Within r²SCAN, IrHfSi [Pnma, #62] is found to have a density of states within about 0.4 eV of the Fermi level of 0.481 states/eV per atom.
RuNiNb2 [Pmma, #51] (4 + 4 superlattice) was studied in r²SCAN, where its density of states within about 0.4 eV of the Fermi level equals 0.986 states/eV per atom.
Within r²SCAN, AuAgCuPt2Ba [Cccm, #66] (1 + 1 superlattice) is found to have a density of states within about 0.4 eV of the Fermi level of 0.355 states/eV per atom.
Within MS-PBEl, CuPdHf4 [Cmmm, #65] is found to have a density of states within about 0.4 eV of the Fermi level of 0.617 states/eV per atom.
Within WC, C15 NbCo2 [Fd-3m] is found to have a density of states within about 0.4 eV of the Fermi level of 1.536 states/eV per atom.
Y2AlSn2 [Immm] was studied in HSE, where its density of states within about 0.4 eV of the Fermi level equals 0.430 states/eV per atom.
Within HISS, Ni2Cu2RhTi [Imm2, #44] (1 + 1 superlattice) (remark: doubtful: the average over energy may be far from the value at the Fermi level itself, and can even change the other way) is found to have a density of states within about 0.4 eV of the Fermi level of 0.443 states/eV per atom.
CrMnWReTa4 [Pmm2, #25] (3 + 3 superlattice) was studied in r²SCAN, where its density of states within about 0.4 eV of the Fermi level equals 0.567 states/eV per atom.
Within GGA-PBEsol, AuCuAgI2Br2 [P-4, #81] (2 + 2 superlattice) is found to have a density of states within about 0.4 eV of the Fermi level of 0.717 states/eV per atom.
Hf4Ni [I4/mmm] was studied in vdW-DF-C09, where its density of states within about 0.4 eV of the Fermi level equals 1.047 states/eV per atom.
Within HSEsol, Ni2B [P6_3/mmc, #194] is found to have a density of states within about 0.4 eV of the Fermi level of 0.378 states/eV per atom.
ZnAg2BaGe [Imm2, #44] was studied in r2SCAN+SOC, where its density of states within about 0.4 eV of the Fermi level equals 0.329 states/eV per atom.
FePdNi2 [P4/mmm] was studied in r²SCAN, where its density of states within about 0.4 eV of the Fermi level equals 0.653 states/eV per atom, its spin polarisation near the Fermi level equals -60.28 % and its largest spin moment on one atom equals 3.308 μB.
Within GGA-PBEsol, Pt3SrB [P4mm, #99] is found to have a density of states within about 0.4 eV of the Fermi level of 0.357 states/eV per atom.
AlNb [P4/mmm, #123] was studied in r2SCAN+SOC, where its density of states within about 0.4 eV of the Fermi level equals 0.502 states/eV per atom.
Within GGA-PBEsol, TaLuN2 [P6_3/mmc, #194] is found to have a density of states within about 0.4 eV of the Fermi level of 0.035 states/eV per atom.
Within WC, MoSnO4 [I4_1md, #109] is found to have a density of states within about 0.4 eV of the Fermi level of 0.258 states/eV per atom, a spin polarisation near the Fermi level of 37.71 % and a largest spin moment on one atom of 1.580 μB.
ZnIrMg [Amm2, #38] was studied in LDA, where its density of states within about 0.4 eV of the Fermi level equals 0.284 states/eV per atom.
Within GGA-PBEsol, BiCuPtBa2Sb [P3m1, #156] (2 + 2 superlattice) (remark: doubtful: the k-mesh, or the interpolation on it, may be too coarse) is found to have a density of states within about 0.4 eV of the Fermi level of 0.500 states/eV per atom.
IrRuFe6 [P-6m2, #187] (1 + 1 superlattice) was studied in WC, where its density of states within about 0.4 eV of the Fermi level equals 1.205 states/eV per atom.
Ru3As2 [P-3m1] was studied in HSE, where its density of states within about 0.4 eV of the Fermi level equals 0.409 states/eV per atom.
ordered RhAl0.5Ga0.5 [P-3m1, #164] (3 + 3 superlattice) was studied in GGA-PBEsol, where its density of states within about 0.4 eV of the Fermi level equals 0.407 states/eV per atom.
RhIrV2 [Cmmm, #65] (1 + 1 superlattice) was studied in MS1, where its density of states within about 0.4 eV of the Fermi level equals 0.631 states/eV per atom.
Within LDA, W2Pt2AlCu [P21/m] (2 + 2 superlattice) is found to have a density of states within about 0.4 eV of the Fermi level of 0.538 states/eV per atom.